Computed values

formula; space group; system; theory; remark; result
formation of NH3 and Ti(OH)3(OOH) from H2O2 and Ti(OH)3(NH2) in aqueous solution; -; 1 M undissociated species in pure water, implicit solvent only; r²SCAN-D4/SMD//B3LYP-D4; checked against only a few measurements; Gibbs free energy of reaction at 25 °C -28.0 kJ mol⁻¹
hexagonal tantalum nitride; No. 187; W interstitial defect (W_i); DFT-r2SCAN; -; "partial charge on tungsten from Bader analysis -0.20 e; atomic magnetic moment of tungsten 0.0 Bohr magnetons; defect relaxation volume 27.3 Å3; nearest W–N separation 2.06 Å; nearest W–Ta separation 2.35 Å"
NH2⁻ formation from gaseous GeF(NH2)3 by electron-induced ion-pair dissociation, leaving GeF(NH2)2⁺; -; -; CCSD(T)//ωB97X-D3(BJ); not checked against measurements; thermodynamic energy threshold E_thr at 0 K 10.21 eV
gas-phase reaction SnCl3(OSiH3) → SnCl3 + OSiH3; -; -; a collision-limit estimate on ωB97M-V//PBE0-D3(BJ); not checked against measurements; "log10 of the upper limit to the high-pressure-limit rate constant (s⁻¹) at 200 °C -22.2; log10 of the upper limit to the high-pressure-limit rate constant (s⁻¹) at 300 °C -15.1; log10 of the upper limit to the high-pressure-limit rate constant (s⁻¹) at 400 °C -10.0"
gaseous InMePh⁺; -; singlet, cation of: methyl(phenyl)indium; ωB97X-D3(BJ); -; energy of zero-point vibrations 3.468 eV
SiHCl2* → SiHCl* + Cl* on Rh(111); -; -; r²SCAN+rVV10//rev-vdW-DF2; "not checked against measurements; the slab's lower magnetic state isn't used"; reaction energy with each species adsorbed separately -0.75 eV
gaseous HfF4(thf); -; name: tetrafluoro(tetrahydrofuran)hafnium; binary-encounter-Bethe (BEB) theory on Hartree-Fock orbitals with an ωB97M-V threshold; "not checked against measurements; Hartree-Fock's electronic state may differ from DFT's"; "total cross section for ionization by electron impact at 12 eV 0.0603 Å²; total cross section for ionization by electron impact at 15 eV 0.420 Å²; total cross section for ionization by electron impact at 20 eV 2.76 Å²; total cross section for ionization by electron impact at 30 eV 8.20 Å²; total cross section for ionization by electron impact at 50 eV 13.9 Å²; total cross section for ionization by electron impact at 70 eV 16.1 Å²"
Mo(CO)2(NO)* fragmentation step giving Mo(CO)(NO)* + CO* on an Mo(110) slab; -; -; harmonic transition-state theory on optB88-vdW//rev-vdW-DF2; "the same calculation in rev-vdW-DF2 missed its lab check on barriers; the barrier may be far too high, as the path may not begin at the reactant's lowest pose"; "log₁₀ of the forward rate constant k_f (s⁻¹) at 200 °C 8.1; log₁₀ of the forward rate constant k_f (s⁻¹) at 300 °C 9.0; log₁₀ of the forward rate constant k_f (s⁻¹) at 400 °C 9.6; log10 of the reverse reaction rate per site in s⁻¹ at unit coverages and 300 °C 8.5"
scandium-doped wurtzite AlN (25% of cation sites); -; stress-free, Al36Sc12N48 SQS supercell, one configuration; DFT-r2SCAN; the same calculation in r2SCAN+rVV10 missed its lab check; electromechanical coupling coefficient k_t² 15.0 %
amorphous HfO2 between TaN(001) electrodes with 4.8 more O per nm²; -; "added O atom (bonded to 1 Ta at 1.99 Å and 2 Hf at 2.03 to 2.17 Å; 2.2 Å into the amorphous HfO2 from the electrode's outer plane) at interstitial O (2.2 Å into the amorphous HfO2 from the electrode's outer plane) in a stack"; LAK ΔSCF on r²SCAN geometries; "atoms' shifts narrowly missed their lab check; one small model of the interface; the stack has a lower, rebuilt form; the shift's zero is unsure by a few tenths of an eV"; O 1s core-level shift relative to the mean binding energy 3 to 5.5 Å from the metal in defect-free amorphous HfO2 -0.76 eV
Pd substituted at the W position in non-crystalline WN; -; avg. over sites; DFT-r2SCAN; "not checked against measurements; a learned potential made the glass; some hops differ from the host atom's; sites were chosen for an easy hop of the host's atom"; attractive interaction energy with a neighbouring W vacancy (negative if repulsive) -0.22 eV
an N vacancy near the interface of Si3N4 on the polar faces of Al0.25Ga0.75N; -; 1.2 Å into the amorphous Si3N4 from interface 1, the metal face, (0001), of Al0.25Ga0.75N against Si3N4, at a site bonded to 1 Ga + 2 Si; DFT-HSE06; one site in one model; "total spin magnetisation in charge state +1 0.00 Bohr magnetons; min. Si-Ga distance across vacancy (charge state +1) 2.87 Å"
TiSi2; Fddd; Zn migration by the vacancy mechanism, on Si's site, paired with a vacancy of Si, axes a < b < c; optB86b-vdW on r²SCAN geometries; the same calculation in r2SCAN missed its lab check; activation energy of diffusion at a fixed vacancy concentration 0.63 eV
(101)-oriented α-cristobalite SiO2 with a single-silanol surface concentration of 4.9 × 10¹⁴ cm⁻²; -; "Hf atom (in C6H19AlHfN3O2; bonded to O and 3 N) of the adsorbed product of the step Al-O-H* + Hf(NMe2)4 → Al-O-Hf(NMe2)3* + HNMe2 (earlier: AlMe3 monomer binds at O-H and loses Me as CH4, then H2O replaces the grafted group's Me with OH, releasing CH4 (twice)), adsorbed at an areal density of 0.61/nm²"; r²SCAN ΔSCF on r²SCAN+rVV10 geometries; "its lab check passed, but had no case like this; its calibration, in a metal, may not carry over; the product may have lower forms; less sure for a transition metal in a compound"; Hf 4f7/2 XPS peak position on a binding-energy scale zeroed at the adsorbate-free surface's vacuum level and calibrated with one measured line 20.83 eV
gaseous V(O)H3; -; -; PBE0-D3(BJ); -; "permanent electric dipole moment 1.90 D; HOMO level -9.47 eV; computed H-L gap 6.14 eV; ZPE correction to the electronic energy 59.8 kJ mol⁻¹; absolute entropy at 298 K (standard state) 247 J/(mol K); harmonic vibrational frequency of the most intense IR band 1868 cm⁻¹"
amorphous Si3N4 with 4.3 NH2 and 4.3 NH per nm²; -; "bis(ethylcyclopentadienyl)ruthenium adsorbed on a full inhibitor layer of dichlorodimethylsilane (bound by SiMe2Cl2 + H* → SiC2H6Cl* + HCl; 2.6 per nm²), less one molecule per cell,, 1.16 nm² cell"; transition-state theory on rev-vdW-DF2//r²SCAN+rVV10; "not checked against measurements; one patch of a glass that a learned potential made; the slab has a lower form; with estimated vibrations"; "activation energy for molecular desorption from the Arrhenius equation at 250 °C 0.71 eV; log10(k_des/s⁻¹) for molecular desorption at 150 °C 9.8; log10(k_des/s⁻¹) for molecular desorption at 250 °C 11.4; log10(k_des/s⁻¹) for molecular desorption at 350 °C 12.5"
3R-stacked bilayer WSe2 (AbA BcB); -; compressed along the stacking direction at 8 GPa, stacking written bottom first, anions in caps; r²SCAN+rVV10; not checked against measurements; computed VBM–CBM gap 0.97 eV
oxygen vacancy after addition of 2 H in the near-interface region of Al2O3 (amorphous) on In2O3(001) (bixbyite); -; 0.0 Å deep in bixbyite-phase In2O3, relative to interface 1; DFT-HSE06; "one site in one model; one charge is only metastable; this method missed its lab check"; ε(+2/0) above E_V of bixbyite In2O3 3.09 eV
Pca2₁ ZrO2 with Ce on 12.5% of cation sites, the dopants filling neighbouring cation planes one after another along a; -; unstressed, Zr28Ce4O64 simulation cell, uniform polarization switching through a tetragonal intermediate structure; DFT-r2SCAN; "the same calculation in r2SCAN+rVV10 missed its lab check; real films switch at far lower fields"; "theoretical intrinsic coercivity from the steepest slope of the polarization-reversal path, forward 7.1 MV/cm; intrinsic coercive field from the maximum slope of the switching path, backward 7.2 MV/cm"
gaseous Ru(N(CH3)2)Cp(CO)2; -; -; ωB97X-D3(BJ); -; magnitude of the dipole moment 3.09 D
gaseous SiH3(OPh)⁺; -; doublet, cation of: (phenoxy)silane; ωB97X-D3(BJ); -; "Si–H interatomic distance (central atom to ligand) 1.476 Å; Si–O interatomic distance 1.742 Å; smallest angle between two Si–H bonds at the same Si atom 113 deg; max. bond angle H-Si-H 115 deg; minimum bond angle θ(H–Si–O) 103 deg; largest angle subtended at Si by H and O 105 deg"
gaseous WI3; -; name: tungsten triiodide; ωB97M-V//ωB97X-D3(BJ); a ground state's spin is unsure; positive-ion energy change on relaxing from the neutral's geometry -0.09 eV
the reaction BHOC(CH3)(CHC(CH3)(O))* → BOC(CH3)(CHC(CH3)(O))* + H* on Cu(111); -; -; optB88-vdW//rev-vdW-DF2; not checked against measurements; reaction energy with each species adsorbed separately 0.04 eV
am-Ga2O3; -; "O atom (bonded to 3 Ga; 2.73 Å from the defect) at an O vacancy holding one H (charge +1; as H on metal; the missing O was bonded to 3 Ga; nearest metals Ga at 1.7 Å, Ga at 1.9 Å, Ga at 2.5 Å, Ga at 3.1 Å and Ga at 3.5 Å)"; DFT-r2SCAN; "not checked against measurements; a learned potential made the glass; without the cell's charged background, about 0.2 eV higher per unit of positive charge; with the core hole its sign may differ"; "initial-state O 1s binding energy relative to the average for oxygen in the defect-free film 0.01 eV; O 1s binding energy shift in the initial-state approximation, relative to the same atom without the defect 0.17 eV"